When Li6H5F (No. 12) is calculated with r2SCAN meta-GGA, the volume is 8.1 Å³/atom.